Computed values

DFT-LDA gives Cr2WMoN4 (P3m1, no. 156) a density of states N(E) averaged over approximately E_F ± 0.4 eV of 0.538 states/eV per atom. LAK predicts that HfZrN2 (C2/m, no. 12) (C2/m order) has a density of states N(E) averaged over approximately E_F ± 0.4 eV of 0.298 states/eV per atom.